{"formula": "Mn2Co2Ni2SnGe", "sg": "P-4m2", "case": "(112) surface", "xc": "RPBE", "DFT-RPBE adsorption energy E_ad of molecularly adsorbed CO [eV]": -1.64}